Computed values

Crystal & System & Theory & Remark & Formation energy relative to H$_2$O(g) and H$_2$(g) [eV] & Change in adsorption energy relative to the clean surface (positive = weaker binding) [eV] \\
\hline
atomic O adsorbed on Al-terminated RuAl(100) precovered with 14.0 O per nm² & 1.07 nm² cell & RPBE//rev-vdW-DF2 & the same calculation in rev-vdW-DF2 missed its lab check on clean surfaces; the surface itself rearranges; the layer rearranges into a lower form than its reference; may include a further rebuilding of the surface & -1.03 & -0.20 \\